Simulation summary

H-terminated Ge(111) (one H per surface Ge atom), etch step (*Ge)SiH(OH)2 + H2O(g) → *GeH + SiH(OH)3(g) (H2O breaking the last Si-Ge back bond), 1.25 nm² surface cell by r2SCAN+rVV10 → Si-O distance at the transition state (a bond that the reaction forms) 1.85 Å, Ge-H distance at the transition state (a bond that the reaction forms) 2.49 Å, scissile O–H bond length in the transition structure 0.99 angstrom, scissile Si–Ge bond length in the transition structure 3.02 angstrom